transition-state theory on RPBE//r2SCAN+rVV10 predicts that the reaction O-H* + Si2Cl6 → O-Si(SiCl3)Cl2* + HCl (first ligand exchange; SiCl3 = trichlorosilyl) on dried amorphous SiO2, with strained, exposed Si and 1.4 free OH per nm² (simulation cell of area 1.45 nm²) (remark: r2SCAN+rVV10 missed its lab check on barriers; one patch of a glass that a learned potential made) has a log10 of the rate of crossing the barrier in s⁻¹ (from the gas at 1 Torr, per free site, 100 °C) of -22.6, a log10 of the rate of crossing the barrier in s⁻¹ (from the gas at 1 Torr, per free site, 200 °C) of -18.1, a log10 of the rate of crossing the barrier in s⁻¹ (from the gas at 1 Torr, per free site, 300 °C) of -15.1 and a log10 of the rate of crossing the barrier in s⁻¹ (from the gas at 1 Torr, per free site, 400 °C) of -13.0.